First-principles data

formula  space group  case  theory  remark  net spin moment of the cell [μB]  largest spin moment on one atom [μB]
gamma-nickel orthosilicate  -  substitutional Ga impurity at the Ni site (Ga$_{\mathrm{Ni}}$), 1-in-16 replacement  r²SCAN+rVV10  -  29  1.653
lithium niobate (LiNbO$_{3}$)  Pm  substitutional Hf impurity at the Nb site (Hf$_{\mathrm{Nb}}$), 1-in-6 replacement  PBEsol  doubtful: the moment doesn't fit the electron count, so bands are partly filled on this k-mesh  0.534  0.102